Computed values

Crystal & Case & Functional & Magnetic moment within the CuBr's atomic spheres (at 217.18 fs) [μB] & Magnetic moment within the CuBr's atomic spheres (at 282.95 fs) [μB] \\
\hline
initially bare Cu(111), then modified (added Br: 1.5 per nm²) & recoil ejection of CuBr from the surface, kick along the outward normal to the group CuBr as a whole with ligands that it shared with its neighbours, which has 9 Cu-Cu and 2 Br-Cu bonds to the surface and whose Cu lies 2.02 Å below the highest atom, 0.66 nm² cell at 0 K, one trajectory after a recoil of 5.29 eV & r2SCAN molecular dynamics & 0.00 & 0.00 \\